Simulation summary

V-Au compound V8Au (I4/mmm, No. 139), +1% uniaxial strain along [001] / PBEsol / density of states within about 0.2 eV of the Fermi level 0.993 states/eV per atom / energy relative to the unstrained cell 0.788 meV/atom / uniaxial stress, positive in tension 1.956 GPa